First-principles data

Within transition-state theory on rev-vdW-DF2//r2SCAN+rVV10, the reaction O-SiH(OH)2* + H2O → O-Si(OH)3* + H2 (co-reactant's ligand exchange; following O-H* + SiH(NMe2)3 → O-SiH(NMe2)2* + HNMe2 and then O-SiH(NMe2)2* + H2O → O-SiH(NMe2)(OH)* + HNMe2 and then O-SiH(NMe2)(OH)* + H2O → O-SiH(OH)2* + HNMe2; the grafted Si is bonded to one O of the surface) on OH-terminated α-cristobalite SiO2(101) with 4.9 OH nm⁻² as single silanols (1.63 nm² surface cell) (remark: r2SCAN+rVV10 missed its lab check on barriers; a higher saddle may lie on the way) is found to have a common logarithm of the reaction rate in s⁻¹ per open site under 1 Torr of reactant gas at 100 °C of -10.6, a common logarithm of the reaction rate in s⁻¹ per open site under 1 Torr of reactant gas at 200 °C of -8.0, a common logarithm of the reaction rate in s⁻¹ per open site under 1 Torr of reactant gas at 300 °C of -6.2, a common logarithm of the reaction rate in s⁻¹ per open site under 1 Torr of reactant gas at 400 °C of -5.0, a log_10 k(100 °C) for barrier crossing by the adsorbed reactant (k in s⁻¹) of -8.5 and a log_10 k(200 °C) for barrier crossing by the adsorbed reactant (k in s⁻¹) of -4.0.

The etch step (*Ge)2(*GeI)GeI + HI(g) → (*Ge)2GeI2 + *GeHI (HI breaking the Ge-Ge dimer bond) on I-terminated Ge(100)-(2×1) (one I per dimer atom) (1.28 nm² supercell) was studied in transition-state theory on rev-vdW-DF2//r2SCAN+rVV10 (remark: r2SCAN+rVV10 missed its lab check on barriers), where its log10 of the elementary-step rate per free surface site in s⁻¹ from the gas at p = 1 Torr and T = 25 °C equals -25.7, its log10 of the elementary-step rate per free surface site in s⁻¹ from the gas at p = 1 Torr and T = 250 °C equals -13.4, its log10 of the elementary-step rate per free surface site in s⁻¹ from the gas at p = 1 Torr and T = 600 °C equals -6.7, its log10 of the forward rate constant (s⁻¹) at 25 °C, starting from the adsorbed reactant equals -19.6 and its log10 of the forward rate constant (s⁻¹) at 250 °C, starting from the adsorbed reactant equals -6.0.